Formula, Space group, Case, Theory, Result
HfIrSn intermetallic, -, "(110) thin film, around 9 Å in thickness", LDA, electronic density of states near the Fermi level (within about 0.2 eV) 0.954 states/eV per atom
Pd2AsTe(11-20) slab, P-6m2, 6.0-Å-thick slab, optB86b-vdW, electronic density of states near the Fermi level (within about 0.2 eV) 0.517 states/eV per atom
MnCo3Al4 intermetallic, P4/mmm, "(110) face, 8.0-Å-thick slab", WC, electronic density of states near the Fermi level (within about 0.2 eV) 0.676 states/eV per atom; spin polarization P close to the Fermi level -11.58 %; largest on-site spin moment 3.033 μ_B
PdAuAgCu intermetallic, P4mm, -, r2SCAN, electronic density of states near the Fermi level (within about 0.2 eV) 0.286 states/eV per atom; average vF 9.194 10⁵ m/s
TiRuRhZn intermetallic, F-43m, -, r2SCAN, electronic density of states near the Fermi level (within about 0.2 eV) 0.701 states/eV per atom; average vF 3.905 10⁵ m/s
Pd2AuZn intermetallic, -, "(110) thin film, around 9 Å in thickness", HSE03, electronic density of states near the Fermi level (within about 0.2 eV) 0.200 states/eV per atom
Ti3Ru4Zn intermetallic, R-3m, "(11-20) face, 10.7-Å-thick slab", PBEsol, electronic density of states near the Fermi level (within about 0.2 eV) 0.671 states/eV per atom
CoPd intermetallic, P-6m2, "(11-20) face, 5.3-Å-thick slab", r2SCAN, electronic density of states near the Fermi level (within about 0.2 eV) 0.785 states/eV per atom; largest on-site spin moment 2.348 μ_B
NiSi (nickel silicide), -, "(001) thin film, ca. 11 Å thick, outermost nickel exchanged for platinum", PBEsol, electronic density of states near the Fermi level (within about 0.2 eV) 0.331 states/eV per atom
Ti3FeN (titanium iron nitride), Cmcm, "(110) face, 8.6-Å-thick slab", HSE06, electronic density of states near the Fermi level (within about 0.2 eV) 0.441 states/eV per atom
TiTa2Ru5Al2 intermetallic, P4/mmm, "(101) face, 12.1-Å-thick slab", HISS, electronic density of states near the Fermi level (within about 0.2 eV) 0.296 states/eV per atom
HfRuNiSi2 (hafnium ruthenium nickel silicide), I-4m2, -, PBEsol, electronic density of states near the Fermi level (within about 0.2 eV) 0.454 states/eV per atom; arithmetic mean of the Voigt and Reuss shear moduli 95.17 GPa; Hill-averaged Young's modulus 246.9 GPa; c11 295.1 GPa; c12 155.8 GPa; c13 143.9 GPa
ZrTiPdIn intermetallic, P4mm, "(110) face, 12.8-Å-thick slab", r2SCAN, electronic density of states near the Fermi level (within about 0.2 eV) 0.911 states/eV per atom
Pd4Au3Al intermetallic, I4/mmm, "(100) face, 6.1-Å-thick slab", HSE06, electronic density of states near the Fermi level (within about 0.2 eV) 0.302 states/eV per atom
SrGa6, P4/nbm, "(101) surface, 4.8 Å film", HSE06, electronic density of states near the Fermi level (within about 0.2 eV) 0.315 states/eV per atom
CuHfP2 (copper hafnium phosphide), P4/nmm, "(100) face, 10.6-Å-thick slab", HSE06, electronic density of states near the Fermi level (within about 0.2 eV) 0.289 states/eV per atom